{"compound": "alpha-Zr5Si4", "method": "r2SCAN", "ΔE_f [eV/atom]": -0.95, "experiment": "formation enthalpy = -195.3 kcal/mol (298 K)"}
{"compound": "HfTi2In", "space_group": "P4/mmm", "method": "r2SCAN", "ΔE_f [eV/atom]": -0.18}
{"compound": "ZnCr4AsS4", "space_group": "No. 156", "method": "r2SCAN", "ΔE_f [eV/atom]": -0.74}
{"compound": "Y3MgWRh4", "space_group": "No. 107", "method": "r2SCAN", "ΔE_f [eV/atom]": -0.47}
{"compound": "ZnInNS", "space_group": "No. 33", "method": "r2SCAN", "ΔE_f [eV/atom]": -0.47}
{"compound": "ZrNb2AlC2", "space_group": "No. 166", "method": "r2SCAN", "ΔE_f [eV/atom]": -0.72}
{"compound": "ScTi3V4W4B8C4", "space_group": "No. 25", "method": "r2SCAN", "ΔE_f [eV/atom]": -0.74}
{"compound": "MgTaOs2", "space_group": "No. 225", "method": "r2SCAN", "ΔE_f [eV/atom]": -0.23}
{"compound": "La2Zr2Cu2O", "space_group": "No. 139", "method": "BEEF-vdW", "ΔE_f [eV/atom]": -0.90}
{"compound": "Hf9HgPb2", "space_group": "No. 123", "method": "r2SCAN", "ΔE_f [eV/atom]": -0.06}
{"compound": "Ti6SnC3", "space_group": "No. 194", "method": "r2SCAN", "ΔE_f [eV/atom]": -0.73}
{"compound": "wurtzite-derived cadmium germanium nitride", "method": "r2SCAN", "ΔE_f [eV/atom]": -0.11}